First-principles data

Sc2(SO3)3 (P63/m); G₀W₀@r2SCAN; calculated smallest vertical QP gap minus fundamental QP gap (G₀W₀ without e–h interaction) 0.11 eV